First-principles data

DFT-r2SCAN predicts that YBiOS2 (Ima2) (remark: doubtful: the cell and its end members may not have kept one structure) has an E_mix (ref. Bi2OS2 and Y2OS2, both Ibam) of -1.987 meV per atom.